Relaxed structures from a DFT study of interstitial H at the Sb core of the 30° Shockley partial in GaSb (F-43m)

They can include metastable forms and reference structures, such as a clean host or a free molecule. Learned potentials proposed many of the starting structures, and made any amorphous part.

The defect in the dipole's cell (Ga288HSb288, charge +1), relaxed in r2SCAN:
577
Lattice="23.1983 -21.2788 1.0439 21.9976 21.2788 -0.9209 0 0 17.3492" pbc="T T T"
Sb 13.518 10.19 -0.389
Ga 31.076 11.062 -0.313
Sb 18.613 6.641 -0.198
Sb 26.133 6.623 -0.164
Ga 21.126 7.515 -0.162
Ga 28.628 7.502 -0.222
Sb 21.091 10.169 -0.176
Sb 28.594 10.153 -0.227
Ga 23.598 11.047 -0.171
Ga 16.049 11.06 -0.249
Sb 16.071 13.722 -0.22
Ga 26.095 14.585 -0.165
Sb 23.714 3.084 -0.077
Ga 18.692 3.989 -0.127
Ga 26.207 3.971 -0.105
Sb 23.594 13.703 -0.133
Ga 18.596 14.597 -0.144
Sb 26.119 17.242 -0.085
Sb 18.658 17.254 -0.056
Ga 21.181 18.153 -0.028
Ga 16.478 0.438 0.069
Ga 23.834 0.432 0.054
Sb 14.032 -0.493 0.151
Ga 14.039 -3.161 0.307
Ga 29.065 -3.094 0.264
Sb 31.689 -7.496 0.432
Sb 34.227 -3.875 0.433
Ga 11.61 -6.835 0.503
Ga 34.209 -6.56 0.533
Sb 11.627 -4.219 0.511
Sb 9.078 -7.585 0.64
H 11.695 3.235 0.677
Ga 6.608 -3.138 0.772
Ga 36.774 -3.036 0.928
Sb 6.65 -0.455 0.931
Ga 4.211 0.478 1.044
Sb 44.596 -0.459 1.18
Ga 42.12 0.445 1.245
Sb 4.554 3.122 1.302
Sb 36.934 -0.391 1.405
Ga 7.096 4.013 1.38
Sb 7.159 6.667 1.47
Ga 37.316 4.054 1.621
Sb 37.354 6.692 1.657
Ga 9.686 7.515 1.7
Sb 34.832 3.219 1.825
Ga 32.362 7.561 1.797
Sb 32.342 10.2 1.826
Ga 12.256 11.103 1.754
Sb 29.889 6.633 1.936
Sb 14.823 6.659 1.866
Sb 17.319 10.186 1.935
Sb 10.363 -0.677 2.012
Ga 15.024 4.017 1.978
Ga 29.951 3.978 2.005
Sb 22.38 6.626 2.016
Ga 17.349 7.531 1.956
Ga 24.882 7.505 2.006
Sb 24.845 10.158 1.994
Ga 27.344 11.035 1.95
Ga 19.837 11.059 1.99
Sb 19.844 13.715 2.028
Sb 27.333 13.686 1.984
Ga 22.355 14.597 2.047
Sb 32.52 -0.436 2.131
Sb 19.952 3.091 2.07
Sb 27.466 3.087 2.066
Ga 22.454 3.973 2.079
Sb 22.402 17.253 2.134
Ga 24.908 18.15 2.112
Sb 25.134 -0.454 2.212
Ga 20.108 0.442 2.247
Ga 27.626 0.435 2.168
Sb 12.589 2.938 2.208
Ga 22.76 -17.265 2.346
Sb 17.622 -0.457 2.298
Ga 12.782 0.287 2.328
Sb 20.26 -18.168 2.381
Sb 22.828 -14.61 2.427
Ga 25.335 -13.721 2.437
Ga 22.829 -6.641 2.44
Sb 22.771 -3.987 2.372
Ga 17.759 -3.112 2.401
Ga 25.273 -3.105 2.375
Ga 17.847 -13.71 2.494
Sb 17.852 -11.061 2.521
Sb 25.363 -11.064 2.47
Ga 20.349 -10.177 2.472
Ga 27.876 -10.181 2.516
Sb 20.329 -7.525 2.457
Sb 27.874 -7.523 2.491
Ga 15.316 -6.67 2.538
Sb 15.277 -4.015 2.488
Sb 30.352 -3.976 2.476
Ga 32.862 -3.052 2.529
Ga 30.389 -6.634 2.573
Ga 10.338 -3.273 2.619
Sb 32.938 -11.086 2.682
Ga 12.85 -10.226 2.661
Sb 12.836 -7.583 2.695
Sb 35.477 -7.498 2.738
Ga 34.81 0.706 2.66
Ga 7.827 -6.72 2.827
Sb 7.842 -4.075 2.887
Ga 38.011 -6.652 2.982
Ga 8.102 0.443 2.999
Sb 38.065 -3.991 3.069
Ga 40.614 -3.127 3.166
Sb 3.049 -0.46 3.218
Ga 0.575 0.455 3.283
Sb 40.889 -0.473 3.398
Ga 38.422 0.393 3.502
Sb 8.415 3.063 3.519
Sb 38.538 3.084 3.732
Ga 36.111 7.557 3.846
Sb 10.996 6.597 3.89
Ga 10.936 3.919 4.02
Ga 33.627 4.169 3.985
Sb 33.59 6.776 3.979
Ga 13.525 7.51 4.014
Sb 13.519 10.187 3.951
Ga 31.095 11.049 4.021
Sb 18.608 6.634 4.145
Ga 28.638 7.515 4.111
Sb 28.599 10.165 4.109
Ga 16.045 11.066 4.092
Sb 16.061 13.731 4.123
Sb 16.204 3.084 4.208
Sb 31.21 3.09 4.157
Ga 18.713 3.981 4.235
Ga 26.21 3.97 4.23
Sb 26.144 6.624 4.171
Ga 21.121 7.513 4.177
Sb 21.092 10.169 4.161
Ga 23.6 11.05 4.167
Sb 23.606 13.707 4.202
Ga 18.587 14.598 4.2
Ga 26.11 14.592 4.171
Sb 26.156 17.252 4.248
Ga 31.278 0.409 4.311
Sb 23.719 3.087 4.258
Sb 18.639 17.255 4.295
Ga 21.158 18.151 4.317
Sb 21.4 -0.451 4.401
Sb 28.807 -0.454 4.392
Ga 16.32 0.431 4.443
Ga 23.886 0.437 4.375
Sb 23.993 -18.161 4.508
Ga 26.51 -17.257 4.525
Ga 21.512 -3.104 4.532
Ga 19.019 -17.273 4.569
Sb 19.081 -14.616 4.643
Sb 26.586 -14.601 4.61
Ga 21.578 -13.723 4.605
Sb 21.596 -11.067 4.638
Ga 24.1 -10.181 4.635
Sb 24.086 -7.526 4.618
Ga 19.076 -6.649 4.629
Ga 26.595 -6.647 4.644
Sb 19.022 -3.996 4.567
Sb 26.543 -3.993 4.567
Ga 29.049 -3.098 4.608
Sb 13.835 -0.531 4.611
Ga 29.104 -13.714 4.681
Sb 29.15 -11.052 4.699
Ga 16.604 -10.186 4.701
Sb 16.584 -7.537 4.693
Ga 14.025 -3.175 4.673
Sb 14.119 -11.089 4.796
Ga 31.675 -10.17 4.824
Sb 31.695 -7.496 4.767
Ga 11.547 -6.661 4.85
Sb 34.246 -3.878 4.766
Ga 34.218 -6.562 4.867
Sb 11.525 -3.99 4.866
Sb 9.072 -7.581 4.978
Ga 6.668 -3.15 5.103
Ga 36.816 -3.08 5.244
Sb 6.913 -0.482 5.215
Ga 34.899 0.7 5.172
Ga 4.412 0.453 5.335
Sb 44.509 -0.459 5.551
Ga 42.03 0.448 5.632
Sb 4.589 3.111 5.626
Sb 37.183 -0.463 5.688
Ga 7.126 3.991 5.69
Sb 7.185 6.653 5.797
Ga 37.343 4.059 5.916
Sb 37.363 6.696 5.991
Ga 9.713 7.513 6.022
Sb 34.874 3.197 6.074
Ga 12.255 11.106 6.091
Sb 12.331 3.022 6.22
Sb 14.806 6.626 6.211
Ga 32.355 7.571 6.182
Sb 32.34 10.207 6.186
Ga 14.859 3.963 6.311
Ga 29.941 3.983 6.304
Sb 29.882 6.637 6.276
Ga 17.331 7.513 6.296
Ga 24.884 7.504 6.339
Sb 17.312 10.172 6.269
Sb 24.845 10.156 6.331
Ga 19.832 11.049 6.326
Ga 27.343 11.03 6.29
Sb 27.327 13.68 6.329
Sb 32.748 -0.378 6.412
Sb 19.971 3.09 6.42
Sb 27.459 3.088 6.407
Ga 22.468 3.975 6.422
Sb 22.383 6.627 6.352
Sb 19.846 13.706 6.361
Ga 22.357 14.594 6.378
Ga 24.917 18.155 6.434
Ga 20.138 0.44 6.547
Sb 22.411 17.251 6.46
Sb 17.66 -0.461 6.577
Sb 25.098 -0.457 6.58
Ga 27.576 0.435 6.552
Sb 20.244 -18.166 6.723
Ga 22.75 -17.263 6.688
Sb 22.767 -3.989 6.716
Ga 17.764 -3.116 6.728
Ga 25.268 -3.107 6.716
Sb 22.821 -14.608 6.767
Ga 17.853 -13.706 6.825
Ga 25.328 -13.712 6.778
Sb 25.364 -11.056 6.807
Ga 20.349 -10.176 6.813
Sb 20.326 -7.524 6.802
Sb 27.884 -7.512 6.827
Ga 22.825 -6.642 6.782
Sb 15.29 -4.035 6.826
Sb 30.375 -3.954 6.807
Ga 12.564 0.409 6.788
Sb 17.853 -11.058 6.862
Ga 27.879 -10.171 6.856
Ga 15.326 -6.685 6.872
Ga 30.403 -6.618 6.906
Ga 32.891 -3.013 6.85
Sb 32.941 -11.089 7.018
Ga 12.849 -10.229 6.963
Sb 12.839 -7.589 6.961
Sb 35.472 -7.496 7.08
Ga 10.307 -3.268 7.144
Ga 7.82 -6.731 7.171
Ga 38.003 -6.646 7.333
Sb 7.818 -4.09 7.26
Sb 38.045 -3.984 7.437
Ga 40.588 -3.115 7.517
Sb 3.103 -0.453 7.476
Ga 7.938 0.478 7.498
Ga 0.627 0.456 7.56
Sb 10.286 -0.675 7.76
Sb 40.765 -0.452 7.794
Ga 38.279 0.483 7.941
Sb 8.39 3.092 7.876
Sb 38.507 3.141 8.083
Sb 10.983 6.589 8.228
Ga 36.109 7.561 8.181
Ga 10.966 3.905 8.286
Ga 33.643 4.006 8.296
Sb 33.626 6.663 8.304
Ga 13.508 7.511 8.344
Sb 13.517 10.186 8.286
Sb 28.594 10.153 8.448
Ga 16.046 11.058 8.426
Ga 31.077 11.061 8.362
Sb 16.178 3.086 8.508
Sb 31.177 3.119 8.483
Sb 18.611 6.64 8.48
Sb 26.133 6.623 8.511
Ga 21.123 7.514 8.513
Ga 28.628 7.502 8.453
Sb 21.09 10.168 8.499
Ga 23.597 11.046 8.504
Sb 16.071 13.721 8.455
Sb 23.594 13.702 8.541
Ga 18.595 14.597 8.53
Ga 26.094 14.585 8.51
Ga 31.407 0.477 8.555
Sb 23.719 3.084 8.604
Ga 18.682 3.988 8.556
Ga 26.211 3.971 8.572
Sb 26.119 17.241 8.588
Sb 18.658 17.254 8.618
Ga 21.179 18.153 8.646
Sb 28.914 -0.445 8.689
Ga 16.466 0.448 8.743
Ga 23.836 0.431 8.731
Sb 24.005 -18.161 8.834
Ga 26.523 -17.259 8.843
Sb 14.024 -0.487 8.842
Sb 21.347 -0.453 8.756
Ga 19.013 -17.268 8.912
Sb 26.593 -14.603 8.935
Ga 21.574 -13.722 8.944
Sb 19.008 -3.992 8.91
Sb 26.554 -3.983 8.901
Ga 21.501 -3.104 8.873
Ga 29.064 -3.093 8.937
Sb 19.075 -14.611 8.983
Ga 29.116 -13.726 9.003
Sb 21.599 -11.065 8.976
Sb 29.152 -11.061 9.032
Ga 16.594 -10.194 9.043
Ga 24.103 -10.177 8.973
Sb 16.571 -7.543 9.041
Sb 24.094 -7.522 8.954
Ga 19.063 -6.647 8.97
Ga 26.603 -6.638 8.979
Ga 14.038 -3.152 8.99
Sb 14.096 -11.068 9.134
Sb 31.689 -7.496 9.105
Sb 34.227 -3.875 9.106
Ga 31.674 -10.171 9.156
Ga 11.611 -6.834 9.178
Ga 34.209 -6.559 9.207
Sb 11.629 -4.219 9.188
Sb 9.08 -7.586 9.315
Ga 6.606 -3.135 9.445
Ga 36.774 -3.035 9.602
Sb 6.645 -0.455 9.603
Ga 4.209 0.48 9.716
Sb 44.594 -0.46 9.852
Ga 42.119 0.445 9.918
Sb 4.556 3.122 9.97
Ga 7.107 3.997 10.031
Sb 36.935 -0.391 10.08
Sb 7.172 6.657 10.143
Ga 37.316 4.054 10.296
Sb 37.354 6.691 10.332
Ga 9.705 7.514 10.351
Ga 12.253 11.106 10.424
Sb 12.365 3.042 10.498
Sb 34.832 3.218 10.5
Sb 14.814 6.64 10.534
Ga 32.363 7.561 10.473
Sb 32.342 10.2 10.501
Ga 14.87 3.982 10.629
Sb 29.889 6.633 10.611
Ga 17.335 7.522 10.631
Sb 17.314 10.18 10.608
Ga 27.343 11.034 10.625
Sb 10.365 -0.679 10.684
Sb 19.948 3.091 10.747
Sb 27.469 3.087 10.743
Ga 29.953 3.978 10.68
Sb 22.379 6.625 10.691
Ga 24.881 7.504 10.681
Sb 24.845 10.157 10.669
Ga 19.832 11.055 10.664
Sb 19.841 13.712 10.702
Sb 27.332 13.685 10.658
Ga 22.352 14.595 10.721
Sb 32.52 -0.435 10.806
Ga 27.627 0.434 10.844
Ga 22.451 3.973 10.755
Sb 22.4 17.252 10.808
Ga 24.905 18.148 10.784
Sb 25.136 -0.454 10.889
Ga 12.731 0.433 10.949
Ga 20.102 0.443 10.922
Ga 22.754 -17.264 11.014
Sb 22.773 -3.988 11.048
Sb 17.614 -0.451 10.972
Sb 20.256 -18.168 11.052
Sb 22.826 -14.61 11.099
Ga 25.333 -13.719 11.107
Sb 25.362 -11.063 11.142
Ga 20.349 -10.178 11.148
Sb 20.33 -7.525 11.133
Ga 22.83 -6.641 11.115
Sb 30.351 -3.974 11.15
Ga 17.756 -3.106 11.076
Ga 25.274 -3.105 11.05
Ga 17.847 -13.713 11.169
Sb 17.854 -11.064 11.198
Ga 27.875 -10.178 11.185
Sb 27.873 -7.521 11.164
Ga 15.315 -6.667 11.216
Ga 30.388 -6.631 11.244
Sb 15.275 -4.011 11.166
Ga 32.862 -3.052 11.203
Ga 12.85 -10.226 11.337
Ga 10.335 -3.269 11.293
Ga 34.811 0.706 11.335
Sb 32.938 -11.087 11.352
Sb 12.836 -7.583 11.371
Sb 35.477 -7.496 11.412
Ga 7.826 -6.72 11.5
Sb 7.84 -4.077 11.558
Ga 38.011 -6.651 11.656
Sb 38.065 -3.991 11.744
Ga 8.105 0.448 11.659
Ga 40.614 -3.126 11.841
Sb 3.044 -0.462 11.887
Ga 0.571 0.454 11.956
Sb 40.89 -0.473 12.073
Ga 38.423 0.393 12.177
Sb 8.415 3.069 12.184
Sb 38.538 3.084 12.407
Ga 36.112 7.556 12.521
Ga 10.974 3.902 12.554
Sb 10.99 6.589 12.552
Sb 13.518 10.189 12.621
Ga 33.628 4.169 12.66
Sb 33.591 6.776 12.654
Ga 13.513 7.513 12.668
Ga 31.095 11.05 12.695
Sb 16.157 3.09 12.84
Sb 31.212 3.09 12.833
Sb 18.604 6.632 12.815
Sb 26.144 6.624 12.845
Ga 28.638 7.515 12.786
Sb 21.09 10.167 12.834
Sb 28.6 10.166 12.783
Ga 23.598 11.048 12.841
Ga 16.043 11.066 12.764
Sb 16.061 13.731 12.797
Ga 26.108 14.59 12.845
Sb 23.719 3.087 12.932
Ga 18.674 3.978 12.894
Ga 26.21 3.97 12.905
Ga 21.117 7.511 12.851
Sb 23.604 13.706 12.876
Ga 18.586 14.598 12.875
Sb 26.153 17.25 12.921
Ga 23.884 0.437 13.049
Ga 31.279 0.409 12.986
Sb 18.639 17.255 12.97
Ga 21.159 18.151 12.992
Sb 21.398 -0.451 13.075
Sb 28.809 -0.455 13.068
Ga 16.298 0.445 13.11
Sb 23.981 -18.161 13.176
Ga 19.02 -17.274 13.243
Ga 26.493 -17.254 13.178
Sb 19.022 -3.994 13.24
Sb 26.544 -3.994 13.242
Ga 21.512 -3.103 13.206
Sb 13.796 -0.479 13.23
Sb 19.081 -14.617 13.318
Sb 26.583 -14.6 13.279
Ga 21.578 -13.724 13.279
Ga 29.101 -13.71 13.335
Sb 21.597 -11.067 13.313
Ga 24.101 -10.181 13.309
Sb 24.087 -7.526 13.293
Ga 19.077 -6.647 13.303
Ga 26.596 -6.647 13.318
Ga 14.011 -3.133 13.329
Ga 29.05 -3.098 13.283
Sb 29.148 -11.049 13.368
Ga 16.605 -10.186 13.376
Sb 16.585 -7.537 13.368
Sb 31.694 -7.489 13.438
Sb 34.247 -3.877 13.441
Sb 14.12 -11.089 13.471
Ga 31.67 -10.161 13.484
Ga 11.547 -6.658 13.524
Ga 34.218 -6.56 13.54
Sb 11.523 -3.985 13.538
Sb 9.073 -7.579 13.652
Ga 6.663 -3.154 13.772
Ga 34.9 0.7 13.847
Ga 36.817 -3.079 13.918
Sb 6.905 -0.485 13.869
Ga 4.406 0.449 14.004
Sb 44.51 -0.459 14.226
Ga 42.031 0.447 14.308
Sb 4.552 3.11 14.284
Ga 7.069 4.003 14.303
Sb 37.184 -0.462 14.363
Sb 7.171 6.661 14.46
Ga 37.345 4.059 14.592
Sb 34.876 3.197 14.749
Sb 37.364 6.695 14.666
Ga 9.694 7.543 14.652
Sb 12.341 3.006 14.796
Ga 12.256 11.107 14.76
Sb 14.807 6.633 14.867
Ga 32.355 7.572 14.857
Sb 17.312 10.174 14.942
Sb 32.34 10.208 14.86
Ga 14.86 3.975 14.967
Ga 29.941 3.983 14.978
Sb 22.382 6.626 15.024
Sb 29.882 6.637 14.95
Ga 17.334 7.515 14.967
Ga 24.884 7.503 15.013
Sb 24.844 10.156 15.004
Ga 19.832 11.049 15
Ga 27.343 11.03 14.964
Sb 19.846 13.706 15.035
Sb 27.326 13.681 15.003
Sb 32.749 -0.378 15.087
Sb 19.958 3.091 15.077
Sb 27.459 3.087 15.081
Ga 22.459 3.974 15.09
Ga 22.358 14.594 15.053
Sb 22.411 17.252 15.135
Ga 24.917 18.154 15.109
Sb 17.651 -0.458 15.238
Ga 20.131 0.442 15.217
Ga 27.576 0.435 15.226
Sb 25.098 -0.457 15.253
Sb 20.244 -18.167 15.399
Ga 22.75 -17.264 15.363
Sb 22.821 -14.608 15.441
Ga 25.328 -13.713 15.448
Sb 22.768 -3.989 15.39
Ga 17.761 -3.112 15.398
Ga 25.268 -3.108 15.39
Ga 12.559 0.404 15.448
Ga 17.854 -13.707 15.501
Sb 17.854 -11.059 15.536
Sb 25.365 -11.056 15.481
Ga 20.35 -10.177 15.488
Ga 27.879 -10.171 15.527
Sb 20.327 -7.524 15.476
Sb 27.884 -7.512 15.502
Ga 15.322 -6.674 15.539
Ga 22.826 -6.642 15.456
Sb 15.281 -4.019 15.481
Sb 30.376 -3.954 15.482
Ga 32.891 -3.013 15.525
Ga 12.85 -10.229 15.638
Sb 12.839 -7.588 15.634
Ga 30.403 -6.618 15.58
Sb 32.934 -11.067 15.681
Sb 35.472 -7.494 15.754
Ga 7.82 -6.73 15.845
Ga 10.306 -3.268 15.815
Sb 7.815 -4.088 15.932
Ga 38.003 -6.646 16.007
Sb 38.045 -3.983 16.112
Ga 40.589 -3.115 16.192
Sb 3.105 -0.453 16.152
Ga 7.93 0.449 16.154
Ga 0.628 0.456 16.236
Sb 10.29 -0.671 16.436
Sb 40.766 -0.452 16.47
Sb 8.273 3.087 16.512
Ga 38.28 0.483 16.616
Ga 10.744 4.063 16.556
Sb 38.51 3.141 16.759
Sb 10.969 6.67 16.886
Ga 36.109 7.561 16.855
Ga 33.643 4.006 16.971
Sb 33.626 6.663 16.978
Ga 13.532 7.515 17.004
Ga 31.406 0.477 17.229
Sb 16.189 3.077 17.159
Sb 31.177 3.119 17.158
Sb 21.345 -0.452 17.425
Sb 28.913 -0.446 17.364
Sb 24.003 -18.161 17.511
Ga 26.519 -17.258 17.52
Ga 21.499 -3.104 17.545
Ga 19.016 -17.269 17.589
Sb 26.589 -14.603 17.61
Ga 21.576 -13.722 17.62
Ga 24.104 -10.178 17.648
Sb 24.095 -7.523 17.629
Ga 19.062 -6.647 17.642
Sb 19.006 -3.991 17.579
Sb 26.554 -3.984 17.577
Sb 19.076 -14.612 17.658
Ga 29.109 -13.722 17.67
Sb 21.6 -11.066 17.651
Sb 29.15 -11.059 17.706
Ga 16.593 -10.191 17.714
Sb 16.568 -7.539 17.708
Ga 26.604 -6.64 17.654
Sb 14.096 -11.068 17.808
Ga 31.672 -10.172 17.832
